{"formula": "bare m-HfO2(001) in a rearranged geometry after 1:2 exchange of oxygen for bromine at 2.8 O sites/nm²", "case": "reaction O(surface) + Br2(g) → 2 Br(surface) + 1/2 O2(g), A = 1.05 nm² per surface cell", "xc": "RPBE//r²SCAN+rVV10", "remark": "not checked against measurements; a rebuilt layer, which a real surface needn't reach", "cumulative average reaction energy up to this coverage, starting from zero [eV]": 0.50}
{"formula": "hydroxylated (0001) surface of α-Al2O3 (15.3 bridging OH per nm²) after OH-to-Cl exchange of 10.2 per nm²", "case": "reaction OH(surface) + 1/2 Cl2(g) → Cl(surface) + 1/2 O2(g) + 1/2 H2(g), A = 1.37 nm² per surface cell", "xc": "RPBE//r²SCAN+rVV10", "remark": "not checked against measurements; a rebuilt layer, which a real surface needn't reach", "cumulative average reaction energy up to this coverage, starting from zero [eV]": 1.51}
{"formula": "surface-hydroxylated m-ZrO2(-111) having 4.5 bridging hydroxyls (OH) per nm² and then taking up 4.5 HF/nm²", "case": "reaction HF(g) → HF(surface, split or whole), A = 1.33 nm² per surface cell", "xc": "RPBE//r²SCAN+rVV10", "remark": "not checked against measurements; a rebuilt layer, which a real surface needn't reach", "cumulative average reaction energy up to this coverage, starting from zero [eV]": -1.22, "mean energy of reaction for raising the coverage from 3.0 per nm² to this value [eV]": -1.17}
{"formula": "AlN(10-10), with one NH2 on each top Al and one H on each top N, after replacing 1.1 NH2 per nm² by F", "case": "reaction NH2(surface) + 1/2 F2(g) → F(surface) + 1/2 N2(g) + H2(g), 0.93 nm² cell", "xc": "rev-vdW-DF2//r²SCAN+rVV10", "remark": "not checked against measurements", "cumulative average reaction energy up to this coverage, starting from zero [eV]": -3.24}
{"formula": "initially bare Al(110), after adsorbing 1.1 N per nm²", "case": "reaction NH3(g) → N(surface) + 3/2 H2(g), 0.90 nm² cell", "xc": "r²SCAN+rVV10", "remark": "this method missed its lab check", "cumulative average reaction energy up to this coverage, starting from zero [eV]": -0.38}
{"formula": "rearranged form of amorphous InGaZnO4 with OH, after replacing 5.2 OH per nm² by F", "case": "reaction OH(surface) + HF(g) → F(surface) + H2O(g), 1.16 nm² cell", "xc": "HSE06//r²SCAN+rVV10", "remark": "not checked against measurements; one patch of a glass that a learned potential made", "cumulative average reaction energy up to this coverage, starting from zero [eV]": -0.22, "mean energy of reaction for raising the coverage from 3.4 per nm² to this value [eV]": -0.10}
{"formula": "initially bare Si0.5Ge0.5(100), with buckled dimers (p(2×2)), after adsorbing 16.3 F per nm²", "case": "reaction 1/2 F2(g) → F(surface), A = 1.23 nm² per surface cell", "xc": "RPA@PBEsol//r²SCAN+rVV10", "remark": "r2SCAN+rVV10 missed its lab check on metals; a rebuilt layer, which a real surface needn't reach; one random arrangement of the alloy", "cumulative average reaction energy up to this coverage, starting from zero [eV]": -4.16}
{"formula": "initially bare Cu(111), after adsorbing 9.1 S per nm²", "case": "reaction H2S(g) → S(surface) + H2(g), 0.66 nm² cell", "xc": "r²SCAN+rVV10", "remark": "this method missed its lab check; a rebuilt layer, which a real surface needn't reach", "cumulative average reaction energy up to this coverage, starting from zero [eV]": -1.04}
{"formula": "NH2/NH-terminated a-Si3N4 after NH2 → Br exchange at 3.4 sites/nm² (rearranged structure)", "case": "reaction NH2(surface) + HBr(g) → Br(surface) + NH3(g), A = 1.16 nm² per surface cell", "xc": "RPBE//r²SCAN+rVV10", "remark": "not checked against measurements; a rebuilt layer, which a real surface needn't reach; its edge-sharing tetrahedra may be unusually reactive; one patch of a glass that a learned potential made", "cumulative average reaction energy up to this coverage, starting from zero [eV]": -0.36, "mean energy of reaction for raising the coverage from 2.6 per nm² to this value [eV]": -0.42}
{"formula": "Cl-covered NiAl(110) at a coverage of 1.1 Cl atoms/nm², starting from the clean surface", "case": "reaction HCl(g) → Cl(surface) + 1/2 H2(g), A = 0.92 nm² per surface cell", "xc": "rev-vdW-DF2//r²SCAN+rVV10", "remark": "r2SCAN+rVV10 missed its lab check", "cumulative average reaction energy up to this coverage, starting from zero [eV]": -0.99}
{"formula": "initially clean Ir(111) after adsorption of 5.2 Cl atoms per nm²", "case": "reaction HCl(g) → Cl(surface) + 1/2 H2(g), A = 0.76 nm² per surface cell", "xc": "r²SCAN+rVV10", "remark": "this method missed its lab check", "cumulative average reaction energy up to this coverage, starting from zero [eV]": -1.00}
{"formula": "hydroxylated wurtzite ZnO(0001) (5.6 bridging OH nm⁻²) after Br substitution of 3.7 OH nm⁻²", "case": "reaction OH(surface) + HBr(g) → Br(surface) + H2O(g), A = 1.08 nm² per surface cell", "xc": "r²SCAN+rVV10", "remark": "not checked against measurements; the polar slab has an unscreened field", "cumulative average reaction energy up to this coverage, starting from zero [eV]": -1.29, "mean energy of reaction for raising the coverage from 1.9 per nm² to this value [eV]": -1.20}
{"formula": "initially bare TiN(100), after adsorbing 16.8 Br per nm²", "case": "reaction 1/2 Br2(g) → Br(surface), 0.71 nm² cell", "xc": "rev-vdW-DF2//r²SCAN+rVV10", "remark": "not checked against measurements; a rebuilt layer, which a real surface needn't reach; the slab may be too thin", "cumulative average reaction energy up to this coverage, starting from zero [eV]": -0.95, "mean energy of reaction for raising the coverage from 11.2 per nm² to this value [eV]": -0.14}
{"formula": "reconstructed hydroxylated hexagonal La2O3(0001) with OH groups after adsorption of 6.7 HCl/nm²", "case": "reaction HCl(g) → HCl(surface, split or whole), A = 1.20 nm² per surface cell", "xc": "rev-vdW-DF2//r²SCAN+rVV10", "remark": "not checked against measurements; a rebuilt layer, which a real surface needn't reach", "cumulative average reaction energy up to this coverage, starting from zero [eV]": -1.80, "mean energy of reaction for raising the coverage from 5.0 per nm² to this value [eV]": -1.94}
{"formula": "initially clean Mo(110) after adsorption of 10.7 Br atoms per nm²", "case": "reaction 1/2 Br2(g) → Br(surface), A = 0.84 nm² per surface cell", "xc": "rev-vdW-DF2//r²SCAN+rVV10", "remark": "r2SCAN+rVV10 missed its lab check", "cumulative average reaction energy up to this coverage, starting from zero [eV]": -2.01, "mean energy of reaction for raising the coverage from 7.2 per nm² to this value [eV]": -0.78}
{"formula": "clean rutile TiO2(110) surface after O → 2 Br exchange at 5.2 O sites per nm²", "case": "reaction O(surface) + 2 HBr(g) → 2 Br(surface) + H2O(g), A = 1.15 nm² per surface cell", "xc": "HSE06//r²SCAN+rVV10", "remark": "not checked against measurements; a rebuilt layer, which a real surface needn't reach; sensitive to the slab's thickness", "cumulative average reaction energy up to this coverage, starting from zero [eV]": -0.19, "mean energy of reaction for raising the coverage from 3.5 per nm² to this value [eV]": 0.20}
{"formula": "OH-bearing a-SiO2 + 2.8 HF(ads)/nm² in a rearranged geometry", "case": "reaction HF(g) → HF(surface, split or whole), A = 1.45 nm² per surface cell", "xc": "RPBE//r²SCAN+rVV10", "remark": "not checked against measurements; a rebuilt layer, which a real surface needn't reach; one patch of a glass that a learned potential made", "cumulative average reaction energy up to this coverage, starting from zero [eV]": -0.58, "mean energy of reaction for raising the coverage from 1.4 per nm² to this value [eV]": -0.46}
{"formula": "initially clean Ru(0001) after adsorption of 1.3 O atoms per nm²", "case": "reaction H2O(g) → O(surface) + H2(g), A = 0.76 nm² per surface cell", "xc": "r²SCAN+rVV10", "remark": "this method missed its lab check", "cumulative average reaction energy up to this coverage, starting from zero [eV]": -0.79}
{"formula": "monolayer Cl-terminated Si(111) (one Cl per top Si atom) after uptake of a further 10.4 Cl atoms per nm²", "case": "reaction 1/2 Cl2(g) → Cl(surface), A = 1.15 nm² per surface cell", "xc": "r²SCAN+rVV10", "remark": "this method missed its lab check on metals; a rebuilt layer, which a real surface needn't reach", "cumulative average reaction energy up to this coverage, starting from zero [eV]": -1.49, "mean energy of reaction for raising the coverage from 6.9 per nm² to this value [eV]": -1.96}
{"formula": "4H-SiC(0001), with one H on each top Si atom, after adsorbing 2.0 H per nm²", "case": "reaction 1/2 H2(g) → H(surface), A = 0.98 nm² per surface cell", "xc": "r²SCAN+rVV10", "remark": "this method missed its lab check on metals; a rebuilt layer, which a real surface needn't reach; on the hexagonally stacked one of this polytype's two terraces", "cumulative average reaction energy up to this coverage, starting from zero [eV]": 0.70}
{"formula": "hydroxylated bixbyite Y2O3(111) with a bridging OH coverage of 3.1 per nm², in which 3.1 OH per nm² have been replaced by Cl", "case": "reaction OH(surface) + HCl(g) → Cl(surface) + H2O(g), A = 1.94 nm² per surface cell", "xc": "r²SCAN+rVV10", "remark": "not checked against measurements", "cumulative average reaction energy up to this coverage, starting from zero [eV]": -0.73, "mean energy of reaction for raising the coverage from 2.1 per nm² to this value [eV]": -0.35}
{"formula": "initially bare W(110), after adsorbing 3.5 O per nm²", "case": "reaction O(g) → O(surface), 0.85 nm² cell", "xc": "RPBE//r²SCAN+rVV10", "remark": "r2SCAN+rVV10 missed its lab check", "cumulative average reaction energy up to this coverage, starting from zero [eV]": -6.78}
{"formula": "initially clean bixbyite In2O3(111) after adsorption of 3.4 HBr/nm²", "case": "reaction HBr(g) → HBr(surface, split or whole), A = 1.78 nm² per surface cell", "xc": "HSE06//r²SCAN+rVV10", "remark": "not checked against measurements", "cumulative average reaction energy up to this coverage, starting from zero [eV]": -1.96, "mean energy of reaction for raising the coverage from 1.7 per nm² to this value [eV]": -1.39}
{"formula": "H-covered Ge(100) at 7.8 H atoms/nm², starting from the clean p(2×2) buckled-dimer surface", "case": "reaction H(g) → H(surface), A = 1.28 nm² per surface cell", "xc": "r²SCAN+rVV10", "remark": "this method missed its lab check on metals; a rebuilt layer, which a real surface needn't reach", "cumulative average reaction energy up to this coverage, starting from zero [eV]": -2.86}